First-principles data

r²SCAN, from the Fermi surface run on BaPtAs (space group P213) finished: mean intraband plasma frequency = 1.47 eV
r²SCAN+rVV10, from the Fermi surface run on Ba2Ga2I (barium gallium iodide) (space group P63/mmc, #194) finished: mean intraband plasma frequency = 2.03 eV
PBEsol, from the Fermi surface run on Cs3Zr4Se8 (cesium zirconium selenide) (space group R3m, #160) finished: mean intraband plasma frequency = 3.00 eV
r²SCAN+rVV10, from the Fermi surface run on NiBi6Br (nickel bismuth bromide) (space group Cm, #8) finished: mean intraband plasma frequency = 2.17 eV
r²SCAN+rVV10, from the Fermi surface run on Ti5SiSb2 (space group I4/mcm, #140) finished: mean intraband plasma frequency = 2.44 eV
r²SCAN, from the Fermi surface run on LaRuSn intermetallic (space group Pnma, #62) finished: mean intraband plasma frequency = 2.58 eV
r²SCAN, from the Fermi surface run on ThFe3Ni2 intermetallic (space group P6/mmm, #191) finished: mean intraband plasma frequency = 3.72 eV
r²SCAN, from the Fermi surface run on CaCo2Si2 (calcium cobalt silicide) (space group I4/mmm, #139) finished: mean intraband plasma frequency = 4.15 eV
r²SCAN, from the Fermi surface run on LaCo3Ni2 intermetallic (space group P6/mmm, #191) finished: mean intraband plasma frequency = 4.29 eV
r²SCAN, from the Fermi surface run on Sc2MgGa2 intermetallic (space group P4/mbm, #127) finished: mean intraband plasma frequency = 3.43 eV
r²SCAN, from the Fermi surface run on Pb2Ta3S6 (space group P-3m1) finished: mean intraband plasma frequency = 4.23 eV
r²SCAN, from the Fermi surface run on C15 LaRh2 (space group Fd-3m) finished: mean intraband plasma frequency = 3.69 eV
r²SCAN, from the Fermi surface run on Ba2LaInN (barium lanthanum indium nitride) (space group Cmcm, #63) finished: mean intraband plasma frequency = 2.49 eV
r²SCAN, from the Fermi surface run on CsCu4P2 (cesium copper phosphide) (space group Cmmm, #65) finished: mean intraband plasma frequency = 4.07 eV
r²SCAN, from the Fermi surface run on PtGaAl intermetallic (space group F-43m, #216) finished: mean intraband plasma frequency = 8.39 eV
r²SCAN, from the Fermi surface run on ScNi intermetallic (space group Pm-3m, #221) finished: mean intraband plasma frequency = 6.58 eV
r²SCAN+rVV10, from the Fermi surface run on CuMo3S4 (copper molybdenum sulfide) (space group P-1, #2) finished: mean intraband plasma frequency = 1.82 eV
r²SCAN+rVV10, from the Fermi surface run on ErCCl (space group C2/m) finished: mean intraband plasma frequency = 4.09 eV
r²SCAN, from the Fermi surface run on NiCuAl2 intermetallic (space group Fm-3m, #225) finished: mean intraband plasma frequency = 7.23 eV
r²SCAN, from the Fermi surface run on BaPtP (barium platinum phosphide) (space group P-6m2, #187) finished: mean intraband plasma frequency = 4.66 eV
PBE, from the Fermi surface run on Zr3Os intermetallic (space group Fm-3m, #225) finished: mean intraband plasma frequency = 6.37 eV
r²SCAN+rVV10, from the Fermi surface run on Zr5Sn2N3 (zirconium tin nitride) (space group R-3m, #166) finished: mean intraband plasma frequency = 4.22 eV
r²SCAN, from the Fermi surface run on V2Ni3P3 (space group Amm2) finished: mean intraband plasma frequency = 1.51 eV
r²SCAN+rVV10, from the Fermi surface run on Ba2Pd2I (barium palladium iodide) (space group P63/mmc, #194) finished: mean intraband plasma frequency = 2.65 eV